Calculated properties

Crystal & Space group & Functional & Computed smallest valence-to-conduction band gap at the same k-point [eV] \\
\hline
CuBiNCl & #160 & WC & 0.642 \\